DFT results

We ran r2SCAN+rVV10 on monoclinic Rb2CdP2O7 in P21/c, monoclinic and found that its magnetic moment is 0.00 μB/atom.
We ran DFT-r2SCAN on cubic IrSbTe in P213, cubic and found that its magnetic moment is 0.00 μB/atom.
We ran DFT-r2SCAN on ThFeH8 in Amm2 and found that its magnetic moment is 0.00 μB/atom.
We ran r2SCAN+U on tetragonal Cs3CrF5 in P4/mmm, tetragonal and found that its magnetic moment is 0.00 μB/atom.
When monoclinic Hg2O in P2/c, monoclinic is calculated with r2SCAN+rVV10, the magnetic moment is 0.00 μB/atom.
We ran DFT-PBE on tetragonal BaOs2Ge2 in I4/mmm, tetragonal and found that its magnetic moment is 0.00 μB/atom.
We ran r2SCAN+U on rhombohedral CoMn2WO6 in R3, rhombohedral and found that its magnetic moment is 0.00 μB/atom.
We ran DFT-r2SCAN on orthorhombic TmCuAl in Cmcm, orthorhombic (remark: 4f moments left out) and found that its magnetic moment is 0.00 μB/atom. In the lab, TmCuAl (Fe2P type, P-62m) shows a saturation moment per atom of 1.57 μB (printed per rare-earth atom).
When triclinic Li3V7O10 in P1, triclinic is calculated with r2SCAN+U, the magnetic moment is 0.10 μB/atom.
We ran DFT-r2SCAN on hexagonal GdYGa2Al2 in P-6m2, hexagonal and found that its magnetic moment is 0.00 μB/atom.
We ran DFT-r2SCAN on MgVO3 in R-3 and found that its magnetic moment is 0.00 μB/atom.
We ran r2SCAN+rVV10 on triclinic KIn4Cl5 in P-1, triclinic and found that its magnetic moment is 0.00 μB/atom.
We ran DFT-r2SCAN on NaSbN2 in I-42d and found that its magnetic moment is 0.00 μB/atom.
We ran DFT-r2SCAN on tetragonal BaCoS2 in I-42d, tetragonal and found that its magnetic moment is 0.00 μB/atom.
When Li2Fe3MoO8 in C2 is calculated with r2SCAN+U, the magnetic moment is 0.07 μB/atom.
When orthorhombic NaH2PO4 in Fdd2, orthorhombic is calculated with PBE0, the magnetic moment is 0.00 μB/atom.